Zr<sub>3</sub>SiO<sub>8</sub> in I-42m / r²SCAN (remark: without LO-TO splitting) / highest phonon wavenumber at q = 0 (without LO–TO splitting) 847 cm-1
FeTiTaO<sub>6</sub> in P4<sub>2</sub>nm / r2SCAN+U (remark: without LO-TO splitting) / highest phonon wavenumber at q = 0 (without LO–TO splitting) 841 cm-1
KTe<sub>2</sub>O<sub>6</sub> in R-3m / r²SCAN (remark: without LO-TO splitting) / highest phonon wavenumber at q = 0 (without LO–TO splitting) 771 cm-1
Tl<sub>2</sub>InSbSe<sub>4</sub> in R-3m / r²SCAN (remark: without LO-TO splitting) / highest phonon wavenumber at q = 0 (without LO–TO splitting) 194 cm-1
Cs<sub>2</sub>Ge<sub>4</sub>O<sub>9</sub> (cesium tetragermanate) in P6<sub>3</sub>/m / r2SCANh (remark: without LO-TO splitting) / highest phonon wavenumber at q = 0 (without LO–TO splitting) 972 cm-1
CuVMoO6 in C2 / PBEsol+U (remark: without LO-TO splitting) / highest phonon wavenumber at q = 0 (without LO–TO splitting) 972 cm-1
LiGaTi<sub>2</sub>O<sub>6</sub> in Cm / r²SCAN (remark: without LO-TO splitting) / highest phonon wavenumber at q = 0 (without LO–TO splitting) 815 cm-1
CaTiO<sub>3</sub> (calcium titanate) in Pbcm / r²SCAN (remark: without LO-TO splitting) / highest phonon wavenumber at q = 0 (without LO–TO splitting) 827 cm-1